Simulation summary

Crystal; Symmetry; System; Functional; Remark; Mass enhancement of the quasiparticles
LaSmRh4Si4; Cmmm; +0.5% biaxial strain in the (010) plane; PBEsol+DMFT; -; 1.043
VTa2TiN4; P3m1; -; PBEsol+DMFT; doubtful: differences from other cells or methods may come from unequal k-meshes, smearings or other settings; 1.161